{"formula": "AgSSeY", "sg": "Cmm2, no. 35", "xc": "r²SCAN", "lowest Γ-point phonon frequency excluding acoustic modes (imaginary reported as negative) [cm^-1]": 34.59}
{"formula": "CaO4Y2", "sg": "Fd-3m, no. 227", "xc": "PBEsol", "lowest Γ-point phonon frequency excluding acoustic modes (imaginary reported as negative) [cm^-1]": 91.50, "orientationally averaged electronic relative permittivity εr,∞": 3.776, "direction-averaged n(0)": 1.943, "refractive index difference ne − no": 0.000}
{"formula": "Ba2C4CaMgO12", "sg": "Pm, no. 6", "xc": "PBEsol", "lowest Γ-point phonon frequency excluding acoustic modes (imaginary reported as negative) [cm^-1]": -59.59, "orientationally averaged electronic relative permittivity εr,∞": 2.922, "direction-averaged n(0)": 1.709}
{"formula": "Cu2MgS2Se2Sn", "sg": "C2, no. 5", "xc": "PBEsol", "lowest Γ-point phonon frequency excluding acoustic modes (imaginary reported as negative) [cm^-1]": 59.21}